ordered Sr2.5Ca0.5NbO4 (I4/mmm)
functional: r2SCAN
volume: 14.8 Å³ per atom

CsRbSiBrI5(010) surface (Imm2), slab thickness = 11.9 Å
functional: PBEsol
nearest-neighbor distance averaged over all atoms: 2.865 Å
slab thickness between the outermost nuclei: 11.62 Å
shortest interatomic contact: 2.410 Å

MoSiC2 (P3m1)
functional: r2SCAN
electronic density of states near the Fermi level (within about 0.4 eV): 0.399 states/eV per atom

ordered Ga0.8Al0.2P0.4As0.6 (R3m)
functional: PET-OMat-S+D3(BJ) (machine-learned potential)
elastic constant C44: 37.19 GPa
isotropic Poisson ratio (VRH): 0.257
Vickers hardness (empirical model): 6.404 GPa
longitudinal sound speed in the polycrystalline material: 5.357 km/s
isotropic aggregate VS: 3.064 km/s
Debye temperature from elastic constants: 362.9 K